- (101)-oriented SrCu2O4 surface in No. 88, a half layer of Cu termination above Sr, from the bulk band edges: HSE06 VBM depth below vacuum 5.53 eV
- ordered Ge0.1875Si0.8125 in No. 1, Ga-on-Ge substitution (Ga_Ge), site 1a: 0.5 0.82 0.06: r2SCAN with HSE06 band edges (0/-) level relative to the valence band maximum 0.03 eV, (0/-) level's depth below the conduction band minimum 1.07 eV
- HgCd2Te3 in No. 36, Te vacancy (V_Te), site 4a: 0 0.17 0.37: HSE06 (2+/0) level relative to the valence band maximum 0.63 eV, (2+/0) level's depth below the conduction band minimum 0.43 eV
- (10-2)-oriented AgZnPO4 surface in No. 14, O termination above ZnO: r2SCAN E_surf 0.51 J m⁻²
- ordered Ga1.5Al0.5O3 in No. 2, Ga self-interstitial (Ga_i), in the growth regime where the defect forms most readily: r2SCAN with HSE06 band edges ΔE_f(q = +3) with the Fermi energy at the VBM -4.97 eV, ΔE_f(q = +1) with the Fermi energy at the VBM 2.19 eV, ΔE_f(q = 0) with the Fermi energy at the VBM 6.78 eV
- alpha-SrCN2, Sr vacancy (V_Sr), in the growth regime where the defect forms most readily: r2SCAN with HSE06 band edges (remark: further charges may be stable) ΔE_f(q = +2) with the Fermi energy at the VBM 6.14 eV, ΔE_f(q = 0) with the Fermi energy at the VBM 5.81 eV, ΔE_f(q = -1) with the Fermi energy at the VBM 6.70 eV, ΔE_f(q = -2) with the Fermi energy at the VBM 8.61 eV
- ordered Ga0.25Al0.75N in No. 31, Ga on the Al site (Ga_Al), Wyckoff position 4b at (0.25, 0.33, 0.5), most favourable chemical potential limit for the defect: r2SCAN with HSE06 band edges formation energy ΔE_f with the Fermi level at the center of the bandgap 0.10 eV
- Li3SmSb2 in No. 164, Li vacancy (V_Li), at (0, 0, 0) on Wyckoff site 1a, growth optimized to form this defect: r2SCAN with HSE06 band edges formation energy ΔE_f with the Fermi level at the center of the bandgap -0.09 eV
- SiC in No. 186, N-on-C substitution (N_C), at (0, 0, 0.3) on Wyckoff site 2a, growth optimized to form this defect: r2SCAN with HSE06 band edges (remark: further charges may be stable) ΔE_f(q = +1) with the Fermi energy at the VBM -1.29 eV, ΔE_f(q = 0) with the Fermi energy at the VBM 1.51 eV
- DyPdIn in P-62m, (11-21) surface, ending in 2 Pd over 2 Dy and, on the other side, ending in PdIn over Dy: r2SCAN mean E_surf 1.15 J m⁻², azimuthally averaged mean surface stress (tensile > 0) 1.1 N/m
- Cr2SiO4 in Fddd, neutral O vacancy, O-rich: r2SCAN+U change in total magnetization 0.0 μ_B
- NbFeGe in Amm2, neutral Ge vacancy, site 2a at 0 0 0.59, Ge-rich: r2SCAN formation energy 2.02 eV
- monoclinic ZrO2, Cl–F complex (Cl_O–F_i): PBE0 (remark: F_i can rearrange into a lower defect) E_b (> 0 is attractive) for Cl_O^{+} + F_i^{-} ⇌ (Cl_O–F_i)^{0} 0.83 eV, E_b (> 0 is attractive) for Cl_O^{0} + F_i^{-} ⇌ (Cl_O–F_i)^{-} 0.71 eV
- (001)-oriented Sc6Ru5Si surface in No. 65, a half layer of Ru2Si termination above 3 Sc: r2SCAN vacuum work function 4.19 eV
- MnAl12 in Im-3, neutral Mn vacancy, Mn-rich: r2SCAN formation energy 2.58 eV
- InxAl1−xSb (x = 0.889) in No. 216, random solid solution: HSE06 computed electronic band gap E_g with SOC included 0.35 eV, computed band gap bowing parameter 0.16 eV, bowing parameter with spin-orbit coupling 0.04 eV